DFT results

Cu$_{2}$MgSnTe$_{4}$ (No. 121) by hybrid DFT (HSE06) -> calculated least direct gap 0.91 eV, calculated band gap with spin-orbit coupling 0.69 eV
Na2BSO4F3 (P-1) by DFT (r2SCAN) -> formation energy -2.43 eV per atom